Computed values

crystal	case	theory	remark	NQCC C_Q for ¹⁷O [MHz]
low-density amorphous InGaZnO$_{4}$ (5.53 g/cm³)	O atom (bonded to 1 In, 2 Ga and 1 Zn at 1.87 to 2.40 Å), pristine structure from quench run 8	HSE06 on r2SCAN geometries	such values missed their lab check; a learned potential made the glass	3.62